the reaction 1/2 [RhCl(CO)2]2(g) + 1/2 H2O2(g) → Rh(s) + 2 CO(g) + 1/2 O2(g) + HCl(g) was studied in ωB97M-V with measured sublimation enthalpies (remark: this method missed its lab check), where its reaction enthalpy at 298 K equals 1.25 eV.
the reaction IrCp(CO)2(g) + 5/2 NH3(g) → Ir(s) + 5/2 C2H4(g) + 2 CO(g) + 5/4 H2(g) + 5/4 N2(g) was studied in CCSD(T) with measured sublimation enthalpies, where its reaction enthalpy at 298 K equals 2.10 eV.
Within ωB97M-V with measured sublimation enthalpies, the reaction Ni(tmeda)Cl2(g) + 1/2 N2H4(g) → Ni(s) + tmeda(g) + 1/2 N2(g) + 2 HCl(g) (tmeda: tetramethylethylenediamine) (remark: this method missed its lab check) is found to have a reaction enthalpy at 298 K of 0.77 eV.
Within CCSD(T) with measured sublimation enthalpies and rev-vdW-DF2's formation energy of the solid, the reaction 1/2 [ScBr3]2(g) + 5/4 Si2H6(g) → ScSi(s) + 3/2 SiBr2(g) + 15/4 H2(g) is found to have a reaction enthalpy at 298 K of 3.22 eV.
WF<sub>6</sub>(g) + 3 H<sub>2</sub>O(g) = W(s) + (3/2) O<sub>2</sub>(g) + 6 HF(g) was studied in ωB97M(2) with measured sublimation enthalpies (remark: the same calculation in ωB97M-V missed its lab check), where its reaction enthalpy at 298 K equals 9.59 eV.
the reaction Ti(N(CH3)2)3Cp(g) + 25/8 SiH2I2(g) → TiSi(s) + SiI4(g) + 3 CH3NCH2(g) + 5/2 C2H4(g) + 9/8 SiI2(g) + 17/8 H2(g) was studied in CCSD(T) with measured sublimation enthalpies and rev-vdW-DF2's formation energy of the solid, where its reaction enthalpy at 298 K equals 5.31 eV.
Within ωB97M(2) with measured sublimation enthalpies, the reaction Ru(C2H5)Cp(CO)2(g) + 71/12 O3(g) → Ru(s) + 9 CO2(g) + 13/4 H2(g) + 7/4 H2O(g) (remark: the same calculation in ωB97M-V missed its lab check) is found to have a reaction enthalpy at 298 K of -48.76 eV.
the reaction of 5 Ti(CH<sub>3</sub>CH(CH<sub>3</sub>)O)4 with 6 SiH<sub>3</sub>Cl, both gaseous, to give solid Ti<sub>5</sub>Si<sub>3</sub> plus 20 CH<sub>3</sub>C(CH<sub>3</sub>)O, 3 SiH<sub>2</sub>Cl<sub>2</sub> and 16 H<sub>2</sub> in the gas phase was studied in ωB97M(2) with measured sublimation enthalpies and rev-vdW-DF2's formation energy of the solid (remark: the same calculation in ωB97M-V missed its lab check), where its reaction enthalpy at 298 K equals 25.20 eV.
Within ωB97M(2) with measured sublimation enthalpies and rev-vdW-DF2's formation energy of the solid, the reaction Ti(C6H6)2(g) + 4 SiH3Cl(g) → TiSi2(s) + C6H6(g) + 2 SiCl2(g) + 3 C2H2(g) + 6 H2(g) (remark: the same calculation in ωB97M-V missed its lab check) is found to have a reaction enthalpy at 298 K of 7.26 eV.
Within CCSD(T) with measured sublimation enthalpies, the reaction MoO2(acac)2(g) + 3 H2O(g) → Mo(s) + 7/2 C2H4(g) + 3 HCHO(g) + 3 O2(g) (acac: acetylacetonate) is found to have a reaction enthalpy at 298 K of 18.51 eV.
the reaction ScCp2Cl(g) + 19/4 [AlH(CH3)2]2(g) → Al3Sc(s) + 2 AlCp(g) + 7/2 Al(CH3)3(g) + AlCl(g) + 1/2 H2(g) + 17/2 CH4(g) was studied in ωB97M-V with measured sublimation enthalpies and rev-vdW-DF2's formation energy of the solid (remark: this method missed its lab check), where its reaction enthalpy at 298 K equals 2.21 eV.
Within ωB97M(2) with measured sublimation enthalpies and rev-vdW-DF2's formation energy of the solid, the reaction Ni(iPr-dad)2(g) + 2 SiH2Cl2(g) → NiSi2(s) + 2 iPr-dad(g) + 4 HCl(g) (iPr-dad: 1,4-diisopropyl-1,4-diazabutadiene) (remark: the same calculation in ωB97M-V missed its lab check) is found to have a reaction enthalpy at 298 K of 2.26 eV.